Calculated properties

compound & space group & theory & elastic constant (C11) [GPa] & elastic constant (C12) [GPa] & elastic constant (C13) [GPa] & elastic constant (C22) [GPa] & elastic constant (C23) [GPa] & elastic constant (C33) [GPa] \\
\hline
HgC4N3H5Cl2 & P21/m, monoclinic & r2SCAN+rVV10 & 27.1 & 8.5 & 11.0 & 38.3 & 11.1 & 29.5 \\